Task: estimate the LDA result for MnBr$_2$ (C2/m, No. 12) (+0.8% isotropic strain within the (001) plane).
Answer: largest local spin magnetic moment μ$_{spin}$ 4.744 μ_B
In experiments on unstrained MnBr2 (trigonal, P-3m1), the ordered moment is 5 μB (for Mn, 1.35 K).